{"compound": "Mn2Fe4GeGa", "space_group": "Amm2", "method": "SevenNet-0 (machine-learned potential)", "remark": "doubtful", "E_mix (ref. Mn6GeGa and Fe6GeGa, both Amm2) [meV/atom]": 11.48}